DFT results

formula, space group, theory, result
Ti3Zr2N5, C2/m, PBEsol, average distance d_avg from Zr to the 6 nearest atoms 2.207 angstrom
Hf3ZrSn4S16, P2/m, r2SCAN, average distance d_avg from Zr to the 6 nearest atoms 2.584 angstrom; average distance d_avg from Hf to the 6 nearest atoms 2.556 angstrom
ZrTa2C3, Immm, PBEsol, average distance d_avg from Zr to the 6 nearest atoms 2.282 angstrom
HfZrTi2O8, Cm, PBEsol, average distance d_avg from Zr to the 6 nearest atoms 2.076 angstrom; average distance d_avg from Hf to the 6 nearest atoms 2.061 angstrom
Zr3SiO8, P2/m, r2SCAN, average distance d_avg from Zr to the 6 nearest atoms 2.093 angstrom
SnZrGeSiO8, P-1, PBEsol, average distance d_avg from Zr to the 6 nearest atoms 2.082 angstrom